Calculated properties

Mg12S10TeSe (space group No. 5)
functional: TPSS
remark: doubtful: it includes the strain energy of another functional's geometry
energy of mixing from Mg6S5Se and Mg6S5Te in the C222 structure: 0.958 meV/atom